DFT results

BaAg2In5 (space group #71) was studied in r²SCAN, where its modulus of rigidity (G) equals 24.0 GPa, its modulus of elasticity in tension equals 62.0 GPa, its Poisson's ratio equals 0.29, its ρ equals 7.41 g/cm3, its bulk modulus equals 49.4 GPa and its universal elastic anisotropy (AU) equals 0.18.
Within r²SCAN, WNi2Zn (space group #123) is found to have a Drude plasma frequency of 5.51 eV, a Fermi-surface rms average of vF of 4.74 ×10⁵ m/s, an interconnect figure of merit ρλ of 8.53 ×10⁻¹⁶ Ω m², a minimum plasma frequency of 4.42 eV, a maximum Drude plasma frequency of 5.98 eV and a ρλ product along the best axis of 7.52 ×10⁻¹⁶ Ω m².
CeNi2B2C (space group I4/mmm) was studied in r²SCAN, where its ⟨q_Bader⟩(Ce) equals 1.68 e, its ⟨q_Bader⟩(Ni) equals -0.12 e, its ⟨q_Bader⟩(B) equals 0.46 e and its ⟨q_Bader⟩(C) equals -2.35 e.
Within r2SCAN+rVV10, Cs2Li2SiTe4 (space group #2) is found to have a ΔE_hull of 0.0 meV per atom, a cohesive energy (E_coh) of 3.14 eV/atom, a ρ of 4.21 g/cm3 and a SOC-corrected formation energy of -0.955 eV/atom.
Ca5Zn3 (space group P4/mmm) was studied in r²SCAN, where its optical absorption per unit volume of a small spherical particle in water between 400 and 700 nm equals 47 μm²/μm³ and its optical absorption per unit volume of a small spherical particle in water between 700 and 1350 nm equals 5.4 μm²/μm³.
Within r²SCAN, Mg2Pt2ZnSi (space group #72) is found to have a visible transmittance T_vis at a film thickness of 10 nm of 26 %, a hyperbolic bandwidth of 0.00 eV and a mean interband ε″ (800–2500 nm) of 44.
Within r²SCAN, Na3Sc2TcO6 (space group #12) is found to have a formation enthalpy of -2.57 eV/atom.
Within r2SCAN+rVV10, SbPoCl (space group #186) is found to have a basal-plane hole effective mass of 0.45 m0 and a m*h,∥c of 0.18 m0.
Within r²SCAN, Ti6VAl5 (space group #10) (remark: metallic, and in good metals electrons carry most of the heat) is found to have a Pugh ratio (K/G) of 1.71, a speed of longitudinal sound waves of 7.10 km s⁻¹, a shear wave velocity of 4.07 km s⁻¹, a mean sound velocity vm of 4.52 km s⁻¹, a θD of 532 K and a minimum phonon thermal conductivity of 1.3 W/(m·K).
Fe3TiO6 (space group #1) was studied in r2SCAN+U, where its elastic stiffness C24 equals -3.9 GPa, its elastic stiffness C25 equals -2.9 GPa, its elastic stiffness C26 equals -6.8 GPa, its elastic stiffness C34 equals -7.5 GPa, its elastic stiffness C35 equals 10.1 GPa and its elastic stiffness C36 equals 0.5 GPa.
Within r²SCAN, NaCl-type YbP is found to have a bandgap calculated with spin–orbit coupling (SOC) of 0.00 eV.
Within r²SCAN, monoclinic Gd2MoO6 is found to have a conduction-band effective mass at 5° from the c axis of 5.6 m0, an electron effective mass m* along a direction tilted 5° from the reciprocal axis a* of 28 m0 and a b-axis electron effective mass of 39 m0.